Computed values

Cs<sub>3</sub>AuCl<sub>2</sub> in Immm was studied in r2SCAN+rVV10, where its hole mass (along b) equals 0.54 m_e and its hole mass (along a) equals 2.4 m_e.
Within r2SCAN+rVV10 shifted to the HSE06 gap, K<sub>2</sub>UTiTe<sub>4</sub> in P2/m is found to have a refractive index at long wavelengths of 3.11, an electronic permittivity of 9.65, a refractive index at 589 nm of 2.16, a birefringence at long wavelengths of 1.099, a birefringence at 589 nm of 0.571 and an onset of direct absorption at 1 per μm of 0.93 eV.
molybdenum dioxide (MoO<sub>2</sub>) in Pnma was studied in r2SCAN+U, where its net magnetic moment equals 0.67 μB/atom.
Within r²SCAN, Mn<sub>2</sub>Al<sub>5</sub> in P6<sub>3</sub>/mmc is found to have a mean Bader charge (Mn) of -2.08 e and a mean Bader charge (Al) of 0.83 e.